Computed values

AsTeS2 (P1) by HSE06 + spin-orbit coupling => undoped electrical conductivity over relaxation time at 900 K 0.0017 ×10¹⁸ per Ω m s